DFT results

formula; symmetry; functional; formation energy [eV/atom]
AlAsGa3Sb3; P3m1, #156; GGA-PBEsol; -0.13